Simulation summary

In3Al2PAs4 in R3m, No. 160 was studied in DFT (PBEsol), where its m_e* equals 0.04 mₑ. CaGeAs2O8 in C2/m, No. 12 was studied in mTASK, where its m_e* equals 0.55 mₑ. Within DFT-LDA, VNO2F6 in Cmmm, No. 65 (remark: doubtful) is found to have a m_e* of 5.15 mₑ. Within HSE06+D3(BJ), ScSb3STe5 in Pm, No. 6 is found to have a m_e* of 0.27 mₑ. Within r2SCAN+rVV10, ordered CdSe0.2Te0.8 in I-4, No. 82 is found to have a m_e* of 0.09 mₑ. Within DFT (PBEsol), Cu2CdSiS2TeSe in P1, No. 1 is found to have a m_e* of 0.11 mₑ. CsTlIn2Cl4 in P2/m, No. 10 was studied in vdW-DF2 (remark: doubtful), where its m_e* equals 0.49 mₑ. Ga2Al2B3P7 in Imm2, No. 44 was studied in HSE06 hybrid DFT, where its m_e* equals 0.34 mₑ. Y2ScGaN4 in Pmmm, No. 47 was studied in SCAN+rVV10, where its m_e* equals 0.23 mₑ. Within r2SCAN meta-GGA, FrCsAgScCl6 in F-43m, No. 216 (remark: doubtful) is found to have a m_e* of 6.25 mₑ. Mg2Zn3Se2Te3 in R3m, No. 160 was studied in r2SCAN meta-GGA, where its m_e* equals 0.19 mₑ. Within DFT-LDA, MgHg2ZnTe4 in I-42m, No. 121 is found to have a m_e* of 0.04 mₑ.